DFT results

formula & symmetry & case & method & result \\
\hline
HfTiC & Cmmm & (100) surface, 14.1 Å film & PBE & surface energy per unit area 2.17 J m-2 \\
tin carbide & No. 160 & V$_{Sn}^{0}$ center (site 4 of 4), supercell of 32 atoms & PBEsol & density of electronic states g(E) within roughly 0.4 eV on either side of the Fermi level 0.220 states/eV per atom \\